Calculated properties

ruthenium triiodide [C2/m] | rVV10 | volume: 33 Å³ per atom